{"compound": "3R-CS2Ta2", "method": "DFT-r2SCAN", "net magnetic moment μ [Bohr magnetons per atom]": 0.00}
{"compound": "KAgZn2F6", "space_group": "P4/mmm", "method": "DFT-r2SCAN", "net magnetic moment μ [Bohr magnetons per atom]": 0.00}